Relaxed structures from a DFT study of interstitial O near the interface of orthorhombic HfO2(100) on amorphous SiO2

They can include metastable forms and reference structures, such as a clean host or a free molecule. Learned potentials proposed many of the starting structures, and made any amorphous part.

A periodic cell (Hf50O175Si37, charge -1, net moment 1 μB), relaxed in r2SCAN:
262
Lattice="11.2608 0 0 0.0512 11.2991 0 0 0 25.829" pbc="T T T"
O 9.639 7.976 0.001
O 11.16 10.217 0.012
O 6.699 1.081 0.121
O 2.865 6.015 0.165
O 4.92 7.641 0.219
O 9.269 1.911 0.291
O 0.337 6.765 0.317
O 7.227 8.841 0.266
O 4.852 4.149 0.403
O 2.444 10.918 0.378
Hf 2.393 1.84 0.945
Hf 9.069 4.118 0.951
Hf 1.085 4.963 0.968
Hf 3.541 9.303 1.106
Hf 11.253 8.578 1.18
Hf 6.801 10.695 1.244
Hf 5.865 2.797 1.341
Hf 4.61 5.871 1.296
Hf 10.421 0.609 1.422
Hf 8.194 7.381 1.403
O 8.752 10.697 1.726
O 4.218 1.595 1.768
O 10.862 3.686 1.831
O 6.551 6.184 1.863
O 1.851 8.415 1.888
O 0.951 1.081 2.424
O 7.662 3.319 2.402
O 2.009 3.388 2.43
O 5.322 10.038 2.387
O 9.897 7.896 2.546
O 8.856 5.586 2.568
O 4.148 7.866 2.647
O 6.456 1.009 2.696
O 3.199 5.555 2.655
O 10.995 10.188 2.653
O 0.717 6.099 2.936
O 5.281 3.998 3.016
O 7.484 8.611 2.994
O 3.026 10.66 2.992
O 9.762 1.618 3.084
Hf 4.598 0.513 3.599
Hf 0.258 2.836 3.604
Hf 7.03 5.099 3.641
Hf 2.417 7.285 3.623
Hf 9.244 9.647 3.705
Hf 7.911 1.813 3.996
Hf 3.411 4.054 4.022
Hf 10.268 6.276 4.02
Hf 5.636 8.546 3.961
Hf 1.271 10.822 3.96
O 3.479 1.961 4.438
O 10.301 4.219 4.503
O 5.794 6.485 4.473
O 1.251 8.736 4.49
O 8.067 11.05 4.501
O 0.507 1.269 4.969
O 7.252 3.558 5.034
O 9.52 8.066 5.043
O 5.044 10.309 4.998
O 2.728 5.799 5.118
O 1.66 3.528 5.22
O 8.431 5.8 5.2
O 3.922 8.043 5.239
O 10.68 10.307 5.215
O 6.137 1.294 5.271
O 9.128 2.031 5.682
O 4.643 4.246 5.716
O 0.17 6.499 5.723
O 6.908 8.775 5.678
O 2.469 11.041 5.686
Hf 2.282 1.792 6.277
Hf 9.066 4.07 6.276
Hf 4.548 6.321 6.283
Hf 0.071 8.586 6.261
Hf 6.819 10.85 6.253
Hf 10.317 0.618 6.534
Hf 5.825 2.873 6.643
Hf 8.082 7.398 6.606
Hf 3.64 9.642 6.601
Hf 1.35 5.097 6.689
O 6.395 6.191 7.114
O 1.911 8.542 7.126
O 8.63 10.76 7.128
O 4.106 1.738 7.171
O 10.877 3.963 7.17
O 0.813 1.1 7.507
O 9.861 7.938 7.63
O 5.401 10.191 7.627
O 7.608 3.422 7.681
O 3.146 5.627 7.688
O 8.747 5.666 7.834
O 4.256 7.933 7.833
O 10.987 10.167 7.782
O 6.506 1.134 7.885
O 1.948 3.365 7.952
O 9.707 1.716 8.211
O 0.764 6.271 8.331
O 7.504 8.531 8.329
O 3.084 10.791 8.345
O 5.248 3.913 8.425
Hf 4.744 0.647 8.932
Hf 6.935 5.185 8.92
Hf 2.492 7.406 8.875
Hf 9.206 9.737 8.865
Hf 0.057 2.842 8.967
Hf 1.229 10.783 9.098
Hf 10.169 6.446 9.202
Hf 7.903 1.896 9.268
Hf 5.68 8.659 9.274
Hf 3.403 4.007 9.36
O 1.186 8.736 9.637
O 5.679 6.568 9.671
O 10.364 4.46 9.841
O 8.213 11.224 9.94
O 0.841 1.257 9.964
O 3.588 1.961 9.997
O 2.731 5.82 10.238
O 9.555 8.202 10.239
O 5.109 10.426 10.224
O 10.665 10.462 10.346
O 7.368 3.637 10.383
O 8.373 5.959 10.394
O 9.633 2.203 10.517
O 3.854 8.168 10.51
O 6.185 1.434 10.551
O 1.655 3.546 10.664
O 6.933 8.884 10.932
O 4.698 4.311 11.041
O 0.03 6.627 11.01
O 2.228 10.784 11.09
Hf 4.458 6.391 11.428
Hf 0.132 8.727 11.424
Hf 2.192 1.549 11.476
Hf 9.073 4.18 11.496
Hf 6.675 10.894 11.626
Hf 9.831 0.462 11.764
Hf 1.23 5.295 11.82
Hf 8.219 7.54 11.835
Hf 5.925 3.03 12.114
O 6.36 6.39 12.171
O 1.802 8.249 12.31
Hf 3.328 9.506 12.304
O 8.746 2.263 12.374
O 0.305 1.474 12.525
O 10.882 4.013 12.479
O 8.394 10.812 12.546
O 3.023 5.795 12.811
O 3.448 0.879 12.936
O 9.902 8.152 12.879
O 10.942 10.334 12.949
O 8.742 5.75 12.975
O 6.074 1.22 13.078
O 4.581 7.758 13.145
O 5.194 10.308 13.079
O 1.898 3.229 13.264
Si 0.285 2.845 13.358
O 7.195 3.909 13.369
O 4.488 3.314 13.538
O 7.29 8.306 13.512
Si 6.075 7.293 13.56
Si 4.79 0.47 13.755
O 0.815 5.841 13.766
Si 10.312 9.262 14.008
Si 7.735 5.217 14.166
O 2.734 9.843 14.202
Si 2.297 6.095 14.303
Si 3.144 3.459 14.368
O 6.456 6.145 14.672
O 10.992 2.648 14.818
O 0.32 8.717 14.839
O 9.185 9.601 15.125
O 2.907 4.849 15.152
O 2.553 7.403 15.195
Si 1.899 8.891 15.179
O 4.779 0.662 15.385
O 2.842 2.311 15.481
O 8.639 5.024 15.497
O 0.407 0.281 15.951
Si 11.042 1.749 16.151
Si 4.106 1.808 16.344
O 5.038 3.149 16.512
O 9.508 7.363 16.466
O 9.493 1.537 16.572
Si 9.199 8.95 16.619
Si 9.389 5.776 16.718
O 1.821 9.488 16.712
O 10.784 5.002 17.019
Si 0.595 10.453 17.131
O 0.563 2.622 17.268
O 7.487 3.083 17.262
O 7.769 9.156 17.415
O 10.432 9.683 17.4
Si 6.031 3.589 17.707
Si 8.669 2.157 17.808
O 3.703 1.371 17.864
Si 11.055 3.794 18.077
O 6.096 5.163 18.119
O 8.646 5.569 18.129
O 0.925 11.294 18.483
O 8.008 0.946 18.639
O 9.708 3.072 18.665
Si 7.059 8.909 18.877
O 5.57 2.766 19.021
Si 7.329 5.805 18.992
O 5.444 9.056 19.163
Si 4.273 1.852 19.321
O 0.675 4.305 19.308
O 7.291 7.376 19.284
O 1.256 6.888 19.663
Si 8.412 0.092 19.943
O 7.776 9.935 19.904
Si 0.332 10.939 19.941
O 10.043 11.27 20.023
O 4.757 0.557 20.134
O 0.528 9.358 20.074
Si 1.152 5.419 20.342
O 3.3 2.66 20.358
O 7.461 5.062 20.415
O 3.066 8.715 20.387
Si 1.531 8.218 20.553
Si 4.673 8.776 20.585
O 2.624 5.096 20.896
O 0.991 0.473 21.11
O 7.961 0.916 21.231
O 5.072 4.372 21.176
O 5.179 7.423 21.322
Si 3.564 3.906 21.401
O 0.174 5.497 21.637
Si 4.695 0.18 21.711
Si 6.568 4.623 21.684
O 5.049 9.905 21.691
O 1.067 7.913 22.079
O 3.263 0.457 22.336
O 7.199 3.267 22.264
Si 7.234 1.672 22.42
Si 1.692 0.681 22.534
O 5.751 1.051 22.568
O 6.482 5.771 22.826
Si 0.446 6.593 22.809
Si 5.445 7.019 22.874
O 3.38 3.676 23.001
O 1.391 2.158 23.128
O 4.062 6.687 23.624
O 1.241 10.891 23.634
O 10.344 6.75 23.655
O 6.154 8.219 23.724
O 8.111 1.409 23.758
O 1.605 6.185 23.841
Si 2.516 2.858 24.113
Si 2.803 6.951 24.647
O 3.313 1.737 24.935
O 2.628 8.48 25.138
Si 10.138 6.428 25.249
Si 5.852 8.676 25.23
Si 1.146 11.064 25.223
Si 7.904 1.927 25.251
O 1.876 3.581 25.475
O 10.632 4.781 25.5
O 7.408 3.426 25.598
O 5.183 10.104 25.605
O 0.581 1.233 25.734
O 8.59 5.885 25.793

A periodic cell (Hf50O175Si37), relaxed in r2SCAN:
262
Lattice="11.2608 0 0 0.0512 11.2991 0 0 0 25.829" pbc="T T T"
O 9.631 7.984 -0.002
O 11.154 10.231 0.017
O 6.699 1.084 0.124
O 2.857 6.026 0.154
O 4.916 7.654 0.209
O 9.265 1.913 0.298
O 0.326 6.768 0.317
O 7.223 8.849 0.267
O 4.844 4.145 0.41
O 2.438 10.928 0.389
Hf 2.397 1.845 0.94
Hf 9.067 4.119 0.941
Hf 1.078 4.962 0.946
Hf 3.536 9.308 1.094
Hf 11.246 8.584 1.172
Hf 6.8 10.699 1.243
Hf 5.869 2.795 1.339
Hf 4.607 5.881 1.272
Hf 10.422 0.614 1.423
Hf 8.189 7.385 1.396
O 8.752 10.701 1.734
O 4.22 1.591 1.772
O 10.861 3.686 1.828
O 6.545 6.184 1.859
O 1.844 8.42 1.887
O 0.947 1.088 2.438
O 7.667 3.318 2.402
O 2.013 3.394 2.424
O 5.321 10.048 2.391
O 9.893 7.9 2.541
O 3.215 5.564 2.649
O 8.853 5.588 2.561
O 4.147 7.877 2.638
O 6.462 1.014 2.704
O 10.995 10.191 2.658
O 0.719 6.099 2.935
O 5.289 3.98 3.025
O 7.481 8.614 2.995
O 3.02 10.663 3.008
O 9.764 1.615 3.103
Hf 4.598 0.509 3.591
Hf 0.261 2.838 3.598
Hf 7.028 5.093 3.627
Hf 2.413 7.292 3.602
Hf 9.239 9.656 3.697
Hf 7.917 1.807 3.997
Hf 3.417 4.053 4
Hf 10.264 6.276 4.001
Hf 5.631 8.551 3.951
Hf 1.261 10.831 3.963
O 3.476 1.952 4.442
O 10.29 4.213 4.495
O 5.793 6.487 4.465
O 1.243 8.741 4.491
O 8.056 11.046 4.508
O 0.504 1.279 5.001
O 7.262 3.552 5.033
O 9.522 8.07 5.036
O 5.038 10.31 5.004
O 2.73 5.798 5.102
O 1.665 3.53 5.199
O 8.428 5.8 5.188
O 3.917 8.044 5.233
O 10.669 10.329 5.23
O 6.138 1.289 5.283
O 9.116 2.011 5.732
O 4.643 4.237 5.71
O 0.165 6.5 5.715
O 6.906 8.78 5.679
O 2.451 11.034 5.705
Hf 0.068 8.593 6.243
Hf 2.291 1.788 6.253
Hf 9.067 4.063 6.264
Hf 4.547 6.316 6.257
Hf 6.817 10.849 6.254
Hf 10.318 0.623 6.577
Hf 5.829 2.861 6.633
Hf 1.355 5.104 6.64
Hf 8.077 7.391 6.572
Hf 3.635 9.633 6.592
O 10.899 3.935 7.128
O 6.388 6.19 7.094
O 1.908 8.516 7.121
O 8.631 10.77 7.14
O 4.104 1.718 7.169
O 0.833 1.111 7.562
O 9.857 7.921 7.615
O 5.392 10.19 7.631
O 7.606 3.411 7.676
O 3.144 5.627 7.674
O 8.742 5.653 7.809
O 4.265 7.927 7.83
O 10.988 10.159 7.784
O 6.494 1.137 7.921
O 1.985 3.36 7.904
O 0.765 6.232 8.326
O 7.492 8.51 8.322
O 9.738 1.717 8.362
O 5.234 3.922 8.402
O 3.069 10.759 8.362
Hf 9.18 9.694 8.845
Hf 4.722 0.628 8.924
Hf 0.18 2.849 8.905
Hf 6.916 5.183 8.879
Hf 2.497 7.391 8.851
Hf 10.17 6.402 9.145
Hf 1.214 10.761 9.115
Hf 7.904 1.905 9.295
Hf 3.417 4.006 9.334
Hf 5.673 8.662 9.269
O 1.184 8.701 9.634
O 10.309 4.341 9.747
O 5.693 6.57 9.689
O 8.219 11.192 9.925
O 3.523 1.93 9.981
O 0.636 1.202 10.07
O 2.716 5.8 10.231
O 9.539 8.132 10.215
O 5.129 10.425 10.229
O 7.289 3.69 10.343
O 10.656 10.329 10.32
O 8.378 5.94 10.373
O 3.854 8.158 10.5
O 6.167 1.447 10.588
O 1.601 3.513 10.596
O 6.959 8.893 10.945
O 9.219 2.189 10.979
O 4.662 4.287 11.015
O 11.237 6.519 10.999
O 2.22 10.785 11.079
Hf 9.059 4.237 11.409
Hf 4.437 6.373 11.416
Hf 0.105 8.617 11.409
Hf 2.151 1.529 11.48
Hf 9.935 0.396 11.633
Hf 6.684 10.915 11.646
Hf 1.236 5.247 11.815
Hf 8.179 7.502 11.806
Hf 5.916 3.017 12.086
O 6.323 6.298 12.21
O 1.797 8.19 12.273
Hf 3.31 9.475 12.287
O 10.833 3.979 12.45
O 0.25 1.453 12.593
O 8.411 11.088 12.558
O 3.01 5.782 12.805
O 3.386 0.89 12.949
O 7.926 3.095 12.878
O 9.848 8.073 12.877
O 10.917 10.23 12.891
O 8.626 5.643 12.985
O 6 1.228 13.07
O 4.571 7.742 13.133
O 5.157 10.311 13.065
O 1.875 3.238 13.225
Si 0.261 2.857 13.37
O 4.464 3.34 13.496
O 7.265 8.277 13.485
Si 6.052 7.261 13.565
O 0.795 5.817 13.745
Si 4.731 0.464 13.756
O 7.075 3.802 13.87
Si 10.289 9.2 13.992
O 2.692 9.82 14.164
Si 3.133 3.465 14.344
Si 7.776 5.282 14.323
Si 2.273 6.089 14.294
O 6.454 6.166 14.736
O 10.989 2.729 14.841
O 0.3 8.667 14.818
O 2.885 4.846 15.138
O 9.164 9.563 15.099
O 2.535 7.397 15.183
Si 1.871 8.88 15.168
O 4.746 0.659 15.382
O 2.843 2.324 15.46
O 8.742 5.153 15.583
O 0.449 0.341 15.926
Si 11.062 1.795 16.157
Si 4.102 1.827 16.341
O 5.054 3.157 16.501
O 9.517 1.562 16.573
O 9.578 7.438 16.597
Si 9.198 9.015 16.639
O 1.794 9.507 16.683
Si 9.478 5.857 16.846
O 10.863 5.067 17.114
Si 0.608 10.517 17.115
O 0.591 2.656 17.273
O 7.509 3.107 17.251
O 7.759 9.211 17.412
O 10.416 9.807 17.369
Si 6.048 3.599 17.704
Si 8.689 2.179 17.809
O 3.692 1.402 17.858
Si 11.095 3.806 18.123
O 6.132 5.173 18.116
O 8.692 5.586 18.212
O 0.899 0.036 18.474
O 8.024 0.969 18.634
O 9.73 3.089 18.668
Si 7.051 8.943 18.876
O 5.577 2.775 19.012
Si 7.339 5.829 19.019
O 5.436 9.078 19.159
Si 4.272 1.873 19.318
O 7.29 7.407 19.261
O 0.718 4.261 19.369
O 1.256 6.873 19.66
Si 8.427 0.114 19.939
O 7.771 9.966 19.905
Si 0.347 10.944 19.923
O 0.541 9.357 20.008
O 10.058 11.274 20.008
O 4.746 0.571 20.124
O 3.302 2.685 20.355
O 7.457 5.104 20.449
Si 1.17 5.417 20.369
O 3.063 8.708 20.387
Si 1.524 8.218 20.532
Si 4.669 8.785 20.581
O 2.644 5.125 20.932
O 1.008 0.45 21.11
O 7.994 0.952 21.225
O 5.087 4.365 21.185
O 5.192 7.435 21.316
Si 3.575 3.917 21.411
O 0.174 5.504 21.647
Si 4.7 0.194 21.703
Si 6.572 4.637 21.711
O 5.042 9.916 21.685
O 1.031 7.94 22.056
O 3.275 0.477 22.345
O 7.218 3.285 22.286
Si 7.25 1.687 22.416
Si 1.701 0.68 22.533
O 5.768 1.062 22.547
Si 0.429 6.619 22.802
O 6.466 5.781 22.855
Si 5.441 7.038 22.872
O 3.39 3.677 23.01
O 1.394 2.157 23.125
O 4.051 6.721 23.616
O 1.25 10.895 23.639
O 10.328 6.764 23.651
O 6.152 8.241 23.718
O 8.114 1.405 23.76
O 1.589 6.222 23.836
Si 2.517 2.858 24.108
Si 2.794 6.972 24.639
O 3.313 1.74 24.94
O 2.617 8.497 25.147
Si 7.904 1.927 25.248
Si 10.129 6.434 25.241
Si 5.85 8.691 25.223
Si 1.144 11.073 25.225
O 1.874 3.585 25.468
O 10.627 4.784 25.491
O 7.407 3.426 25.598
O 5.18 10.116 25.609
O 0.581 1.242 25.742
O 8.585 5.89 25.791

A periodic cell (Hf50O175Si37), relaxed in r2SCAN:
262
Lattice="11.2608 0 0 0.0512 11.2991 0 0 0 25.829" pbc="T T T"
O 9.637 7.988 0.004
O 11.152 10.237 0.029
O 6.697 1.088 0.137
O 2.866 6.023 0.165
O 4.928 7.649 0.214
O 9.263 1.915 0.297
O 0.333 6.773 0.325
O 7.23 8.852 0.267
O 4.846 4.147 0.421
O 2.44 10.924 0.385
Hf 2.399 1.85 0.944
Hf 9.068 4.124 0.948
Hf 1.083 4.965 0.951
Hf 3.539 9.299 1.079
Hf 11.246 8.589 1.183
Hf 6.799 10.699 1.249
Hf 4.612 5.882 1.285
Hf 10.42 0.623 1.433
Hf 5.872 2.799 1.352
Hf 8.191 7.39 1.401
O 8.75 10.71 1.745
O 4.219 1.598 1.781
O 10.861 3.69 1.837
O 6.551 6.187 1.867
O 1.848 8.425 1.885
O 0.947 1.097 2.45
O 7.669 3.325 2.415
O 2.015 3.401 2.43
O 5.315 10.057 2.394
O 8.858 5.593 2.568
O 4.15 7.884 2.638
O 9.89 7.909 2.55
O 6.462 1.019 2.717
O 3.216 5.572 2.661
O 10.995 10.199 2.667
O 0.72 6.109 2.943
O 5.29 3.99 3.035
O 7.478 8.628 2.997
O 3.016 10.674 3.024
O 9.764 1.621 3.115
Hf 4.593 0.517 3.599
Hf 0.262 2.846 3.607
Hf 7.031 5.102 3.636
Hf 2.415 7.303 3.607
Hf 9.238 9.667 3.705
Hf 7.915 1.815 4.011
Hf 3.417 4.062 4.012
Hf 10.264 6.285 4.008
Hf 5.63 8.563 3.956
Hf 1.259 10.842 3.974
O 3.475 1.961 4.456
O 10.293 4.222 4.51
O 5.792 6.498 4.471
O 1.237 8.75 4.492
O 8.057 11.056 4.524
O 0.502 1.292 5.021
O 7.264 3.563 5.048
O 9.521 8.082 5.043
O 5.04 10.322 5.016
O 2.729 5.81 5.111
O 1.664 3.54 5.21
O 8.427 5.813 5.192
O 3.915 8.056 5.233
O 10.665 10.344 5.241
O 6.14 1.301 5.298
O 4.644 4.248 5.721
O 0.159 6.51 5.724
O 6.905 8.791 5.688
O 2.445 11.044 5.723
O 9.114 2.022 5.75
Hf 0.069 8.605 6.248
Hf 2.289 1.799 6.266
Hf 9.064 4.079 6.274
Hf 4.547 6.329 6.261
Hf 6.819 10.861 6.268
Hf 10.319 0.636 6.597
Hf 5.833 2.874 6.646
Hf 1.349 5.114 6.647
Hf 8.079 7.404 6.58
Hf 3.638 9.643 6.602
O 6.393 6.198 7.097
O 1.909 8.522 7.118
O 4.106 1.732 7.18
O 10.89 3.946 7.154
O 8.631 10.786 7.165
O 0.836 1.125 7.594
O 9.857 7.941 7.626
O 7.608 3.43 7.7
O 3.144 5.63 7.676
O 5.396 10.204 7.651
O 8.747 5.669 7.809
O 4.263 7.937 7.827
O 10.995 10.171 7.787
O 6.505 1.149 7.932
O 1.971 3.372 7.912
O 0.761 6.242 8.329
O 7.494 8.521 8.336
O 9.735 1.727 8.389
O 5.235 3.927 8.419
O 3.079 10.764 8.377
Hf 4.73 0.648 8.932
Hf 0.164 2.872 8.931
Hf 6.918 5.203 8.886
Hf 2.497 7.398 8.851
Hf 9.19 9.702 8.859
Hf 1.218 10.776 9.121
Hf 10.165 6.417 9.161
Hf 7.901 1.931 9.323
Hf 3.405 4.023 9.324
Hf 5.675 8.666 9.283
O 1.204 8.718 9.63
O 5.654 6.564 9.661
O 10.285 4.362 9.789
O 3.501 1.938 9.969
O 8.247 11.227 9.988
O 0.569 1.197 10.115
O 2.705 5.812 10.231
O 9.543 8.145 10.224
O 10.672 10.319 10.306
O 5.155 10.456 10.264
O 7.275 3.707 10.385
O 8.369 5.963 10.367
O 3.861 8.175 10.505
O 6.162 1.471 10.57
O 1.579 3.516 10.594
O 9.203 2.237 11.026
O 4.612 4.284 11.028
O 11.258 6.544 10.995
O 6.909 8.867 10.959
O 2.237 10.803 11.082
Hf 9.015 4.268 11.446
Hf 4.432 6.381 11.414
Hf 0.127 8.635 11.414
Hf 2.154 1.541 11.486
Hf 10.008 0.434 11.603
Hf 6.693 10.927 11.638
Hf 1.22 5.251 11.825
Hf 8.202 7.53 11.841
Hf 5.88 3.055 12.076
O 6.346 6.285 12.134
O 1.821 8.208 12.276
Hf 3.337 9.476 12.276
O 8.527 10.336 12.439
O 10.807 3.979 12.488
O 0.286 1.478 12.599
O 8.348 0.463 12.81
O 2.996 5.785 12.801
O 9.908 8.12 12.87
O 10.995 10.301 12.9
O 3.391 0.934 12.951
O 8.753 5.767 12.951
O 5.969 1.272 13.059
O 4.605 7.69 13.145
O 5.178 10.329 13.063
O 1.89 3.273 13.23
O 7.479 3.739 13.19
Si 0.277 2.873 13.395
O 4.517 3.41 13.55
Si 6.073 7.136 13.558
O 7.277 8.161 13.567
O 0.788 5.836 13.75
Si 4.728 0.478 13.755
Si 10.324 9.262 13.976
Si 7.81 5.091 14.113
O 2.739 9.837 14.158
Si 2.269 6.106 14.292
Si 3.148 3.497 14.358
O 6.449 5.902 14.592
O 0.329 8.716 14.81
O 11.002 2.692 14.858
O 9.197 9.609 15.09
O 2.875 4.87 15.153
O 2.549 7.415 15.169
Si 1.901 8.904 15.158
O 4.73 0.655 15.381
O 2.828 2.331 15.442
O 8.711 4.953 15.443
O 0.397 0.295 15.95
Si 11.036 1.76 16.178
Si 4.07 1.817 16.337
O 9.494 7.347 16.392
O 5.018 3.146 16.491
O 9.484 1.552 16.584
Si 9.202 8.938 16.582
Si 9.399 5.762 16.679
O 1.833 9.511 16.68
O 10.797 5.017 17.029
Si 0.595 10.454 17.12
O 7.464 3.087 17.248
O 0.558 2.623 17.3
O 7.777 9.146 17.383
O 10.443 9.657 17.366
Si 6.005 3.59 17.694
Si 8.652 2.178 17.816
O 3.652 1.393 17.852
Si 11.051 3.808 18.094
O 6.063 5.165 18.098
O 8.604 5.569 18.058
O 0.932 11.279 18.476
O 7.99 0.975 18.654
O 9.687 3.105 18.664
Si 7.064 8.91 18.85
O 5.539 2.764 19.002
Si 7.31 5.807 18.955
O 5.451 9.064 19.145
Si 4.238 1.859 19.311
O 0.672 4.316 19.322
O 7.289 7.376 19.254
O 1.269 6.899 19.667
Si 8.414 0.095 19.936
O 7.791 9.933 19.871
Si 0.332 10.94 19.937
O 10.047 11.288 19.988
O 4.714 0.556 20.114
O 0.521 9.359 20.084
Si 1.158 5.432 20.35
O 3.279 2.669 20.36
O 7.455 5.061 20.375
O 3.072 8.739 20.381
Si 1.542 8.23 20.555
Si 4.682 8.791 20.571
O 2.628 5.108 20.909
O 0.987 0.474 21.11
O 7.97 0.884 21.249
O 5.076 4.361 21.169
O 5.178 7.435 21.312
Si 3.565 3.911 21.402
O 0.175 5.514 21.64
Si 4.688 0.189 21.695
Si 6.577 4.624 21.657
O 5.072 9.919 21.675
O 1.089 7.923 22.086
O 7.226 3.272 22.233
O 3.259 0.44 22.345
Si 7.233 1.678 22.407
Si 1.689 0.679 22.533
O 5.737 1.085 22.535
O 6.491 5.775 22.799
Si 0.452 6.608 22.81
Si 5.452 7.022 22.858
O 3.387 3.679 23.004
O 1.398 2.156 23.131
O 4.073 6.688 23.62
O 1.229 10.9 23.643
O 10.351 6.766 23.659
O 6.162 8.22 23.718
O 8.088 1.418 23.762
O 1.604 6.188 23.848
Si 2.522 2.86 24.11
Si 2.811 6.952 24.637
O 3.317 1.744 24.945
O 2.638 8.482 25.135
Si 10.139 6.439 25.247
Si 5.86 8.683 25.219
Si 1.139 11.078 25.23
Si 7.897 1.933 25.253
O 1.878 3.586 25.473
O 10.631 4.788 25.501
O 7.404 3.433 25.611
O 5.187 10.109 25.603
O 0.582 1.247 25.753
O 8.591 5.895 25.795
